Simulation summary

At the r2SCAN+rVV10 level, the reaction Al* + 3 F* + TMEDA(g) → AlF3(TMEDA)(g) (TMEDA = tetramethylethylenediamine) at the added Al atom (originally bonded to 5 F) on α-AlF3(01-12) with one added AlF3 unit (1.92 nm² cell) (remark: not checked against measurements) shows an energy of the overall reaction per atom removed of 1.21 eV. According to rev-vdW-DF2//r2SCAN+rVV10, the reaction Ni* + 2 Cl* + CO(g) → Ni vacancy + NiCl2(CO)(g) at a top Ni atom (originally bonded to 5 Cl) on NiCl2(10-14) (1.44 nm² cell) (remark: not checked against measurements; another spin state is close in energy) has an energy of the overall reaction per atom removed of 1.89 eV. According to r2SCAN+rVV10, the reaction La* + 3 F* + Hacnac(g) → La vacancy + LaF2(acnac)(g) + HF(g) (acnac = 4-iminopent-2-en-2-olate) at a top La atom (originally bonded to 9 F) on LaF3 (0001) surface (surface area of 1.33 nm² per cell) (remark: this method missed its lab check on which materials etch) has an energy of the overall reaction per atom removed of 6.32 eV. According to RPBE//r2SCAN+rVV10, the reaction Zr* + 4 F* + 2 Zn(C2H5)2(g) → Zr vacancy + ZrF2(C2H5)2(g) + 2 ZnF(C2H5)(g) at a top Zr atom (originally bonded to 6 F) on (100) crystal plane of beta-phase ZrF4, as a surface (surface area of 1.54 nm² per cell) (remark: r2SCAN+rVV10 missed its lab check on which materials etch) has an energy of the overall reaction per atom removed of 3.18 eV. At the HSE06-D3(BJ)//r2SCAN+rVV10 level, the reaction Al* + 3 H(Me2amd)(g) → Al vacancy holding 3 H + Al(Me2amd)3(g) (Me2amd = N,N'-dimethylacetamidinate) at a top Al atom (originally bonded to 3 O) on bare α-Al2O3(0001) (1.37 nm² cell) (remark: r2SCAN+rVV10 missed its lab check on which materials etch) shows an energy of the overall reaction per atom removed of -0.92 eV. At the RPBE//r2SCAN+rVV10 level, the reaction Hf* + 4 F* + 2 HCl(g) → Hf vacancy + HfF2Cl2(g) + 2 HF(g) at a top Hf atom (originally bonded to 6 F) on non-crystalline HfF4 (surface area of 1.39 nm² per cell) (remark: r2SCAN+rVV10 missed its lab check on which materials etch; one site of one small amorphous model) shows an energy of the overall reaction per atom removed of 1.14 eV. According to rev-vdW-DF2//r2SCAN+rVV10, the etch reaction ZrF4(s) + 2 iPrOH(g) → ZrF2(OiPr)2(g) + 2 HF(g) of bulk ZrF4 (C2/c) (remark: only r2SCAN+rVV10 has a lab check's verdict) has an energy of the overall reaction per atom removed of 2.61 eV. At the ωB97M-V//r2SCAN+rVV10 level, the etch reaction GaF3(s) + 2 PMe3(g) → GaF3(PMe3)2(g) of GaF3 bulk phase (R-3c) (remark: only r2SCAN+rVV10 has a lab check's verdict) shows an energy of the overall reaction per atom removed of 0.37 eV. According to ωB97M-V//r2SCAN+rVV10, the reaction Hf* + 4 F* + 4 H2(g) → Hf vacancy + HfH4(g) + 4 HF(g) at a top Hf atom (originally bonded to 5 F and 1 O) on amorphous HfO2 with 6.7 F per nm² (1.19 nm² cell) (remark: r2SCAN+rVV10 missed its lab check on which materials etch; one patch of a glass that a learned potential made; the surface is metastable, as it has a lower form) has an energy of the overall reaction per atom removed of 13.50 eV. According to rev-vdW-DF2//r2SCAN+rVV10, the etch reaction 1/2 In2O3(s) + 3 Hdmae(g) → In(dmae)3(g) + 1.5 H2O(g) (dmae = 2-dimethylaminoethoxide) of In2O3 bulk phase (Ia-3) (remark: only r2SCAN+rVV10 has a lab check's verdict) has an energy of the overall reaction per atom removed of 0.69 eV.